When Ti2Ru3Ni2Al3 (space group P4mm) is calculated with DFT (r2SCAN), the formation energy from the elements is -0.7 eV atom⁻¹.

When a sheet of RhClI2 (space group C2/m) (1 layer) is calculated with PET-MAD-S 1.6+D3(BJ) (machine-learned potential), the formation energy from the elements is -0.6 eV atom⁻¹.

We ran hybrid DFT (HSE06) on Ba8Ca (space group I4/mmm) (remark: doubtful: it includes the strain energy of another functional's geometry) and found that its formation energy from the elements is 0.0 eV atom⁻¹.

When RbKMn2Cl6 (space group Cmmm) is calculated with r²SCAN+rVV10 (remark: doubtful: it includes the strain energy of another functional's geometry), the formation energy from the elements is -1.9 eV atom⁻¹.

We ran PET-OMat-S (machine-learned potential) on EuIrSn2 (space group Cmcm) and found that its formation energy from the elements is -0.6 eV atom⁻¹.

We ran SevenNet-l3i5 (machine-learned potential) on LiNi2Cu9 (space group P-3m1) and found that its formation energy from the elements is 0.0 eV atom⁻¹.

When Cd4OSe2S (space group Pc) is calculated with BEEF-vdW, the formation energy from the elements is -0.7 eV atom⁻¹.

When NbPd2Al3 (space group P4/mmm) is calculated with PET-OMat-S (machine-learned potential), the formation energy from the elements is -0.7 eV atom⁻¹.